compound; symmetry; system; lab value; functional; remark; K_0 [GPa]
orthorhombic Ga2NiIr2Zr3Mg; Amm2; -; -; PBEsol; -; 151
cubic IrNbSr2O6; Fm-3m; -; -; r²SCAN; -; 195
BI3; P63/m; at 8 GPa; -; PBEsol+D3; -; 49
CoAg; P4/nmm; -; -; r²SCAN; doubtful: it relaxed to a cell whose proportions differ from the given one's by over 8%; 129
BaAg2GeS4; I222; -; -; r²SCAN; -; 42
tetragonal Cu6AgPt; P4/mmm; -; -; SevenNet-0 (machine-learned potential); -; 135
Co3PdNi2; P2/m; -; -; r²SCAN; -; 209
tetragonal NiPtSi; P4/nmm; -; -; PBEsol; -; 236
cubic AuNi3C; Pm-3m; -; -; SOGGA; -; 242
rock-salt SrO; Fm-3m; -; bulk modulus = 91 GPa (halite, 298 K, isothermal); vdW-DF2; -; 83
trigonal Bi2CoO6; P-31m; -; -; PBEsol; doubtful; 130
tetragonal ZnLiSrAs2; I-4m2; -; -; PET-MAD-S 1.6 (machine-learned potential); -; 52
cubic cesium lead chloride; -; -; bulk modulus = 20.5 GPa (cubic perovskite, 323 K, adiabatic, from single-crystal constants, pulse ultrasonic elastic constants); PBEsol; -; 25
trigonal Zn2Cd2Se3Te; P3m1; -; -; Stillinger-Weber (force field); -; 60
Mo4IrRhCo2; P4/mmm; -; -; r²SCAN; -; 291
hexagonal ZnMgGe; P6_3/mmc; -; -; HSE06; -; 55
trigonal Hf2VTiS8; P-3m1; -; -; rVV10; -; 41
Ti3NbMn4; C2/m; -; -; PBEsol; -; 210
TaVW2; Fm-3m; -; -; PBEsol; -; 262
triclinic Sc4SiGe3; P-1; P-1 order with 50% unlike pairs; -; PET-OMAD-S (machine-learned potential); -; 96
tetragonal NiPd2Ta; I4/mmm; -; -; PBEsol; -; 242
hexagonal CuTi6P2; P-62m; -; -; r²SCAN; -; 155
cubic SnPtCd; F-43m; -; -; MACE-MPA-0 (machine-learned potential); -; 77
trigonal Bi10NbZrLa6; P-31m; -; -; PET-OMAD-S (machine-learned potential); -; 54
AgCa2GaTe4; I-42m; -; -; SevenNet-0 (machine-learned potential); -; 30
monoclinic NiPdFe; C2/m; -; -; PBEsol; -; 206
trigonal Cd2Cu2Ca3P4; P-3m1; -; -; r²SCAN; -; 70
tetragonal Ga2AgPt3; P4/mmm; -; -; PET-OMAD-S (machine-learned potential); -; 178
rhombohedral rubidium oxide (Rb2O); R-3m; -; -; PBEsol; -; 5
monoclinic Pb2ZnS2Se; C2; -; -; vdW-DF2; -; 31
orthorhombic Ir3Ni3Cr2; Fmmm; -; -; PET-OMat-S (machine-learned potential); -; 243
rhombohedral AlRu4Nb3; R-3m; -; -; PBEsol; -; 252